Q: What does ωB97M-V/SMD//B3LYP-D4 with 12 explicit outer waters and a learned potential's vibrations give for the aqueous conversion of [Sc(C3H2O4)(H2O)4]⁺ (octahedral, singlet, ligand bound by 2 carboxyl O) to [Sc(C3H2O4)(H2O)5]⁺ (capped trigonal prismatic, singlet, ligand bound by 2 carboxyl O) (balanced by liquid water; ligand, in any protonation state: malonate) (remark: not checked against measurements; unsure by about 10 kJ/mol)?
A: The standard Gibbs energy change at 25 °C is 13.0 kJ/mol.

Q: What does r2SCAN-D4/SMD//B3LYP-D4 with no outer waters give for the aqueous conversion of [LaCl2(H2O)7]⁺ (capped square antiprismatic, singlet) to [LaCl2(H2O)5]⁺ (capped trigonal prismatic, singlet) (H₂O(l) used to balance the equation) (remark: not checked against measurements)?
A: The standard Gibbs energy change at 25 °C is 8.4 kJ/mol.

Q: What does ωB97M-V/SMD//B3LYP-D4 with no outer waters give for the aqueous conversion of [Cd(HPO4)(H2O)5] (distorted octahedral, singlet, ligand bound by 1 phosphoryl O, protonated at phosphoryl O) to [Cd(HPO4)(H2O)6] (capped trigonal prismatic, singlet, ligand bound by 1 phosphoryl OH, protonated at coordinated phosphoryl O) (balanced by liquid water; ligand, in any protonation state: phosphate) (remark: not checked against measurements)?
A: The standard Gibbs energy change at 25 °C is 16.0 kJ/mol.

Q: What does LC-ωPBE-D3(BJ)/SMD//B3LYP-D4 with no outer waters give for the aqueous conversion of [Ag(NH3)(H2O)3]⁺ (roughly tetrahedral, singlet) to [Ag(NH3)(H2O)]⁺ (linear, singlet) (H₂O(l) used to balance the equation) (remark: not checked against measurements)?
A: The standard Gibbs energy change at 25 °C is -18.9 kJ/mol.

Q: What does ωB97M-V/SMD//B3LYP-D4 with no outer waters give for the conversion of singlet distorted octahedral [InCl3(H2O)3] to singlet trigonal bipyramidal [InCl3(H2O)2] in aqueous solution (H₂O(l) used to balance the equation) (remark: not checked against measurements)?
A: The standard Gibbs energy change at 25 °C is 3.7 kJ/mol.

Q: What does ωB97M-V/SMD//B3LYP-D4 with 12 explicit outer waters and a learned potential's vibrations give for the aqueous conversion of [Sr(C2O4)(H2O)6] (dodecahedral, singlet, ligand bound by 2 carboxyl O) to [Sr(C2O4)(H2O)7] (square antiprismatic, singlet, ligand bound by 1 carboxyl O) (balanced by liquid water; ligand, in any protonation state: oxalate) (remark: not checked against measurements; unsure by about 10 kJ/mol)?
A: The standard Gibbs energy change at 25 °C is 6.0 kJ/mol.

Q: What does LC-ωPBE-D3(BJ)/SMD//B3LYP-D4 with no outer waters give for the aqueous conversion of [CrO2F2] (tetrahedral, singlet) to [CrO2F2(H2O)2] (octahedral, singlet) (H₂O(l) used to balance the equation) (remark: not checked against measurements)?
A: The standard Gibbs energy change at 25 °C is 25.7 kJ/mol.

Task: estimate the ωB97M-V/SMD//B3LYP-D4 with 12 explicit outer waters and a learned potential's vibrations result for the aqueous conversion of [Hg(NH3)(H2O)5]²⁺ (octahedral, singlet) to [Hg(NH3)(H2O)3]²⁺ (seesaw, singlet) (H₂O(l) used to balance the equation) (remark: not checked against measurements; unsure by about 10 kJ/mol).
Answer: standard Gibbs energy change at 25 °C 8.0 kJ/mol

Task: estimate the ωB97M-V/SMD//B3LYP-D4 with no outer waters result for the aqueous conversion of [CdCl2(OH)(H2O)2]⁻ (trigonal bipyramidal, singlet) to [CdCl2(OH)(H2O)]⁻ (tetrahedral, singlet) (H₂O(l) used to balance the equation) (remark: not checked against measurements).
Answer: standard Gibbs energy change at 25 °C 1.7 kJ/mol

Task: estimate the r2SCAN-D4/SMD//B3LYP-D4 with no outer waters result for the aqueous conversion of [Zn(CH3S)(H2O)4]⁺ (distorted trigonal bipyramidal, singlet, ligand bound by 1 thiol S) to [Zn(CH3S)(H2O)5]⁺ (octahedral, singlet, ligand bound by 1 thiol S) (balanced by liquid water; ligand, in any protonation state: methanethiolate) (remark: not checked against measurements).
Answer: standard Gibbs energy change at 25 °C 5.8 kJ/mol

Q: What does ωB97M-V/SMD//B3LYP-D4 with 12 explicit outer waters and a learned potential's vibrations give for the aqueous conversion of [TiO(C2H3O2)(OH)3(H2O)]²⁻ (octahedral, singlet, ligand bound by 1 carboxyl O) to [TiO(C2H3O2)(OH)3]²⁻ (square pyramidal, singlet, ligand bound by 1 carboxyl O) (balanced by liquid water; ligand, in any protonation state: acetate) (remark: not checked against measurements; unsure by about 10 kJ/mol)?
A: The standard Gibbs energy change at 25 °C is 14.0 kJ/mol.

Q: What does r2SCAN-D4/SMD//B3LYP-D4 with no outer waters give for the aqueous conversion of [Ge(HO2)2(OH)4]²⁻ (octahedral, singlet, ligand bound by 2 O, protonated at O ×2) to [Ge(HO2)(O2)(OH)3]²⁻ (trigonal bipyramidal, singlet, ligand bound by 2 O, protonated at O) (balanced by liquid water; ligand, in any protonation state: peroxide) (remark: not checked against measurements)?
A: The standard Gibbs energy change at 25 °C is 14.2 kJ/mol.

Q: What does PBE0-D3(BJ)/SMD//B3LYP-D4 with no outer waters give for the aqueous conversion of [In(C6H5O)(H2O)5]²⁺ (octahedral, singlet, ligand bound by 1 phenolic O) to [In(C6H5O)(H2O)6]²⁺ (pentagonal bipyramidal, singlet, ligand bound by 1 phenolic O) (balanced by liquid water; ligand, in any protonation state: phenolate) (remark: not checked against measurements)?
A: The standard Gibbs energy change at 25 °C is 23.5 kJ/mol.

Q: What does r2SCAN-D4/SMD//B3LYP-D4 with no outer waters give for the aqueous conversion of [Cu(C2H7NO)(H2O)4]²⁺ (octahedral, doublet, ligand bound by 1 alcohol OH and 1 amine N, protonated at coordinated alcohol O) to [Cu(C2H7NO)(H2O)5]²⁺ (octahedral, doublet, ligand bound by 1 amine N, protonated at alcohol O) (balanced by liquid water; ligand, in any protonation state: ethanolamine) (remark: not checked against measurements)?
A: The standard Gibbs energy change at 25 °C is 16.8 kJ/mol.

Q: What does LC-ωPBE-D3(BJ)/SMD//B3LYP-D4 with no outer waters give for the aqueous conversion of [Hf(H3SiO4)(OH)(H2O)5]²⁺ (distorted pentagonal bipyramidal, singlet, ligand bound by 1 O, protonated at O ×3) to [Hf(H3SiO4)(OH)(H2O)4]²⁺ (octahedral, singlet, ligand bound by 1 O, protonated at O ×3) (balanced by liquid water; ligand, in any protonation state: silicate) (remark: not checked against measurements)?
A: The standard Gibbs energy change at 25 °C is -1.5 kJ/mol.

Task: estimate the PBE0-D3(BJ)/SMD//B3LYP-D4 with no outer waters result for the aqueous conversion of [Si(C2H3O2)2(OH)2] (tetrahedral, singlet, ligand bound by 2 carboxyl O) to [Si(C2H3O2)2(OH)2(H2O)] (trigonal bipyramidal, singlet, ligand bound by 2 carboxyl O) (balanced by liquid water; ligand, in any protonation state: acetate) (remark: not checked against measurements).
Answer: standard Gibbs energy change at 25 °C 12.7 kJ/mol

Task: estimate the LC-ωPBE-D3(BJ)/SMD//B3LYP-D4 with no outer waters result for the aqueous conversion of [In(C5H7O2)(OH)(H2O)3]⁺ (octahedral, singlet, ligand bound by 2 carbonyl O) to [In(C5H7O2)(OH)(H2O)2]⁺ (trigonal bipyramidal, singlet, ligand bound by 2 carbonyl O) (balanced by liquid water; ligand, in any protonation state: acetylacetonate) (remark: not checked against measurements).
Answer: standard Gibbs energy change at 25 °C 13.0 kJ/mol

Task: estimate the LC-ωPBE-D3(BJ)/SMD//B3LYP-D4 with no outer waters result for the aqueous conversion of [As(OH)2(H2O)]⁺ (trigonal pyramidal, singlet) to [As(OH)2(H2O)2]⁺ (seesaw, singlet) (balanced by liquid water) (remark: not checked against measurements).
Answer: standard Gibbs energy change at 25 °C 9.2 kJ/mol

Q: What does r2SCAN-D4/SMD//B3LYP-D4 with no outer waters give for the aqueous conversion of [Ce(HO2)(H2O)7]³⁺ (distorted capped square antiprismatic, singlet, ligand bound by 1 O and 1 OH, protonated at coordinated O) to [Ce(HO2)(H2O)6]³⁺ (square antiprismatic, singlet, ligand bound by 1 O and 1 OH, protonated at coordinated O) (balanced by liquid water; ligand, in any protonation state: peroxide) (remark: not checked against measurements)?
A: The standard Gibbs energy change at 25 °C is 11.1 kJ/mol.

Task: estimate the PBE0-D3(BJ)/SMD//B3LYP-D4 with no outer waters result for the aqueous conversion of [Ca(H2PO4)(H2O)7]⁺ (dodecahedral, singlet, ligand bound by 1 phosphoryl O, protonated at phosphoryl O ×2) to [Ca(H2PO4)(H2O)5]⁺ (octahedral, singlet, ligand bound by 1 phosphoryl O, protonated at phosphoryl O ×2) (balanced by liquid water; ligand, in any protonation state: phosphate) (remark: not checked against measurements).
Answer: standard Gibbs energy change at 25 °C -5.4 kJ/mol

Q: What does ωB97M-V/SMD//B3LYP-D4 with no outer waters give for the aqueous conversion of [Cu(C3H6NO2)(H2O)4]⁺ (octahedral, doublet, ligand bound by 1 amine N and 1 carboxyl O) to [Cu(C3H6NO2)(H2O)2]⁺ (square planar, doublet, ligand bound by 1 amine N and 1 carboxyl O) (balanced by liquid water; ligand, in any protonation state: L-alaninate) (remark: not checked against measurements)?
A: The standard Gibbs energy change at 25 °C is 7.1 kJ/mol.

Q: What does r2SCAN-D4/SMD//B3LYP-D4 with no outer waters give for the aqueous conversion of [In(HO2)2(H2O)5]⁺ (capped octahedral, singlet, ligand bound by 2 O, protonated at O ×2) to [In(HO2)2(H2O)4]⁺ (octahedral, singlet, ligand bound by 2 O, protonated at O ×2) (balanced by liquid water; ligand, in any protonation state: peroxide) (remark: not checked against measurements)?
A: The standard Gibbs energy change at 25 °C is -13.3 kJ/mol.

Q: What does ωB97M-V/SMD//B3LYP-D4 with 12 explicit outer waters and a learned potential's vibrations give for the aqueous conversion of [RuO2F2(H2O)2] (octahedral, triplet) to [RuOF2(OH)2] (trigonal bipyramidal, singlet) (H₂O(l) used to balance the equation) (remark: not checked against measurements; unsure by about 10 kJ/mol)?
A: The standard Gibbs energy change at 25 °C is 49.0 kJ/mol.

Q: What does r2SCAN-D4/SMD//B3LYP-D4 with no outer waters give for the aqueous conversion of [Cu(C6H4NO2)(H2O)] (distorted T-shaped, singlet, ligand bound by 1 carboxyl O and 1 ring N) to [Cu(C6H4NO2)(H2O)3] (tetrahedral, singlet, ligand bound by 1 ring N) (balanced by liquid water; ligand, in any protonation state: picolinate) (remark: not checked against measurements; a structure keeps a stray imaginary mode)?
A: The standard Gibbs energy change at 25 °C is 26.7 kJ/mol.

Task: estimate the PBE0-D3(BJ)/SMD//B3LYP-D4 with no outer waters result for the aqueous conversion of [Au(C2O4)(OH)(H2O)] (square planar, singlet, ligand bound by 2 carboxyl O) to [Au(C2HO4)(OH)2(H2O)] (square planar, singlet, ligand bound by 1 carboxyl O, protonated at carboxyl O) (balanced by liquid water; ligand, in any protonation state: oxalate) (remark: not checked against measurements).
Answer: standard Gibbs energy change at 25 °C 20.6 kJ/mol

Task: estimate the PBE0-D3(BJ)/SMD//B3LYP-D4 with no outer waters result for the aqueous conversion of [Au(C6H4N3)(H2O)] (linear, singlet, ligand bound by 1 ring N) to [Au(C6H5N3)(OH)] (linear, singlet, ligand bound by 1 ring N, protonated at ring N) (balanced by liquid water; ligand, in any protonation state: benzotriazole) (remark: not checked against measurements).
Answer: standard Gibbs energy change at 25 °C -4.4 kJ/mol

Task: estimate the PBE0-D3(BJ)/SMD//B3LYP-D4 with no outer waters result for the aqueous conversion of [Bi(C6H4O2)(H2O)3]⁺ (roughly square pyramidal, singlet, ligand bound by 2 phenolic O) to [Bi(C6H4O2)(H2O)4]⁺ (octahedral, singlet, ligand bound by 2 phenolic O) (balanced by liquid water; ligand, in any protonation state: catecholate) (remark: not checked against measurements).
Answer: standard Gibbs energy change at 25 °C 6.5 kJ/mol

Task: estimate the ωB97M-V/SMD//B3LYP-D4 with 12 explicit outer waters and a learned potential's vibrations result for the aqueous conversion of [WO2(C2H4O2)(OH)2(H2O)] (octahedral, singlet, ligand bound by 1 carboxyl O, protonated at carboxyl O) to [WO2(C2H3O2)(OH)(H2O)2] (octahedral, singlet, ligand bound by 1 carboxyl O) (balanced by liquid water; ligand, in any protonation state: acetate) (remark: not checked against measurements; unsure by about 10 kJ/mol).
Answer: standard Gibbs energy change at 25 °C 14.0 kJ/mol

Q: What does LC-ωPBE-D3(BJ)/SMD//B3LYP-D4 with no outer waters give for the aqueous conversion of [Ga(C3H4N2)(OH)(H2O)4]²⁺ (octahedral, singlet, ligand bound by 1 ring N, protonated at ring N) to [Ga(C3H4N2)(OH)(H2O)3]²⁺ (trigonal bipyramidal, singlet, ligand bound by 1 ring N, protonated at ring N) (balanced by liquid water; ligand, in any protonation state: pyrazole) (remark: not checked against measurements)?
A: The standard Gibbs energy change at 25 °C is 15.2 kJ/mol.

Q: What does r2SCAN-D4/SMD//B3LYP-D4 with no outer waters give for the aqueous conversion of [Cu(C7H5O2)(H2O)2] (T-shaped, singlet, ligand bound by 1 carboxyl O) to [Cu(C7H5O2)(H2O)] (linear, singlet, ligand bound by 1 carboxyl O) (balanced by liquid water; ligand, in any protonation state: benzoate) (remark: not checked against measurements)?
A: The standard Gibbs energy change at 25 °C is 0.5 kJ/mol.

Task: estimate the r2SCAN-D4/SMD//B3LYP-D4 with no outer waters result for the aqueous conversion of [Fe(C5H9NO2)(OH)(H2O)4]²⁺ (octahedral, sextet, ligand bound by 1 carboxyl O, protonated at amine N) to [Fe(C5H9NO2)(OH)(H2O)3]²⁺ (octahedral, sextet, ligand bound by 2 carboxyl O, protonated at amine N) (balanced by liquid water; ligand, in any protonation state: L-prolinate) (remark: not checked against measurements).
Answer: standard Gibbs energy change at 25 °C 16.5 kJ/mol

Q: What does ωB97M-V/SMD//B3LYP-D4 with no outer waters give for the aqueous conversion of [RuF3(OH)(H2O)2]⁻ (octahedral, doublet) to [RuF3(OH)]⁻ (square planar, quartet) (H₂O(l) used to balance the equation) (remark: not checked against measurements)?
A: The standard Gibbs energy change at 25 °C is 22.2 kJ/mol.